Simulation summary

With DFT (r2SCAN), we obtain for La2PdCuAl4 (Amm2) an average volume per atom of 21.0 Å³/atom.
With DFT (PBEsol), we obtain for Mg3Cd5C4 (P-43m, No. 215) an average volume per atom of 14.9 Å³/atom.
With DD-r2SCANH, we obtain for BiSbTe5 (Cm, No. 8) (under uniaxial strain of -1% in the [010] direction) a calculated direct band gap of 0.846 eV.
Calculations on Be2Zn2Se3S (Cm, No. 8) with DFT (r2SCAN) yield a one-third of the trace of the high-frequency dielectric tensor of 5.798 and a directionally averaged long-wavelength refractive index of 2.408.
With SevenNet-0 (machine-learned potential), we obtain for Al5Sb3As2 (Cm, No. 8) (+2.25% (001) biaxial strain) a strain energy per atom of 6.523 meV per atom and an average in-plane stress (tensile positive) of 1.709 GPa.
With DSH, we obtain for RbNaSc2S4 (P-6m2, No. 187) a calculated direct band gap of 4.441 eV.
Calculations on HfTaGaC (P-3m1, No. 164) (-0.5% (11-20) biaxial strain) with DFT (r2SCAN) yield a N(E) within ~0.2 eV of E_F of 0.280 states/eV per atom, a strain energy per atom of 0.876 meV per atom and an average in-plane stress (tensile positive) of -1.835 GPa.
With PET-OMat-S (machine-learned potential), we obtain for CoNiCuSn2 (P3m1, No. 156) a lowest Γ-point phonon frequency excluding acoustic modes (imaginary reported as negative) of 101.6 cm⁻¹.
With mBEEF, we obtain for GePb2Si2C4Sn (P1) a heat of formation of 0.67 eV atom⁻¹.
Calculations on CdHgZnSe3 (Imm2, No. 44) with TASK yield an effective mass of electrons of 0.11 m0.
With DFT (PBEsol), we obtain for Ba2Mg2As2O (I4/mmm, No. 139) a bulk modulus of 45 GPa.
With DFT (r2SCAN), we obtain for V2PdN (R3m, No. 160) a basal-plane ρλ of 10.23 10⁻¹⁶ Ω m² and a (ρλ)_c of 19.78 10⁻¹⁶ Ω m².